Task: estimate the binary-encounter-Bethe (BEB) theory on G0W0 levels//ωB97X-D3(BJ) result for gaseous GeMe(OMe)3 (name: trimethoxy(methyl)germane) (remark: not checked against measurements).
Answer: total electron impact ionisation cross-section at 100 eV 20.3 Å², total electron impact ionisation cross-section at 200 eV 16.5 Å², total electron impact ionisation cross-section at 500 eV 9.84 Å² and total electron impact ionisation cross-section at 1000 eV 6.00 Å²

Task: estimate the binary-encounter-Bethe (BEB) theory on G0W0 levels//ωB97X-D3(BJ) result for gaseous SiBr4 (name: silicon tetrabromide) (remark: not checked against measurements).
Answer: total electron impact ionisation cross-section at 100 eV 17.9 Å², total electron impact ionisation cross-section at 200 eV 13.3 Å², total electron impact ionisation cross-section at 500 eV 7.41 Å² and total electron impact ionisation cross-section at 1000 eV 4.39 Å²

Q: What does binary-encounter-Bethe (BEB) theory on G0W0 levels//ωB97X-D3(BJ) give for gaseous PbF2 (name: lead difluoride) (remark: not checked against measurements; too low, as an outer core shell is left out)?
A: The total electron impact ionisation cross-section at 100 eV is 6.18 Å², the total electron impact ionisation cross-section at 200 eV is 5.31 Å², the total electron impact ionisation cross-section at 500 eV is 3.34 Å² and the total electron impact ionisation cross-section at 1000 eV is 2.08 Å².

Task: estimate the binary-encounter-Bethe (BEB) theory on G0W0 levels//ωB97X-D3(BJ) result for gaseous RhCl4 (name: rhodium tetrachloride) (remark: not checked against measurements).
Answer: total electron impact ionisation cross-section at 100 eV 18.1 Å², total electron impact ionisation cross-section at 200 eV 14.3 Å², total electron impact ionisation cross-section at 500 eV 8.36 Å² and total electron impact ionisation cross-section at 1000 eV 5.05 Å²

Task: estimate the binary-encounter-Bethe (BEB) theory on G0W0 levels//ωB97X-D3(BJ) result for gaseous InOF (name: fluorooxoindium) (remark: not checked against measurements).
Answer: total electron impact ionisation cross-section at 100 eV 7.30 Å², total electron impact ionisation cross-section at 200 eV 6.46 Å², total electron impact ionisation cross-section at 500 eV 4.20 Å² and total electron impact ionisation cross-section at 1000 eV 2.67 Å²

Task: estimate the binary-encounter-Bethe (BEB) theory on G0W0 levels//ωB97X-D3(BJ) result for gaseous TaCl4(hfac) (name: tetrachloro(hexafluoroacetylacetonato)tantalum) (remark: not checked against measurements).
Answer: total electron impact ionisation cross-section at 100 eV 34.2 Å², total electron impact ionisation cross-section at 200 eV 28.8 Å², total electron impact ionisation cross-section at 500 eV 17.8 Å² and total electron impact ionisation cross-section at 1000 eV 11.1 Å²